| formula | system | theory | remark | O 1s core-level shift excluding final-state screening, relative to the same line of the substrate [eV] |
|---|---|---|---|---|
| hydroxylated hexagonal La2O3(0001), with 10.0 OH per nm² | O atom (in C2H6AlO; bonded to H and Al, and to La of the surface; accepting 2 H bonds from O) of the adsorbed product of the step O-AlEt2* + H2O → O-AlEt(OH)* + C2H6 (earlier: AlEt3 monomer binds at O-H and loses Et as C2H6), coverage 0.83 per nm² | r2SCAN ΔSCF on r2SCAN+rVV10 geometries | its lab check passed, but had no case like this; one of several forms of this termination; the surface is metastable, as it has a lower form; the substrate's O line converged slowly; the product may have lower forms | 1.83 |